Compound, Case, Method, Remark, Equilibrium charge state with EF = E_VBM of In0.5Ga0.5As [e], Thermodynamically stable charge state at EF = E_CBM in In0.5Ga0.5As [e]
a Ga dangling bond (backed by two As and one O) with Si in place of the Ga near the interface of Al2O3 on cation-terminated In0.5Ga0.5As(001), "0.4 Å into the In0.5Ga0.5As from interface 1, the upper cation-terminated (001) face of In0.5Ga0.5As against Al2O3", HISS, one site in one model; shallow levels aren't counted; the defect moves or rebonds away from this site, 2, 0.00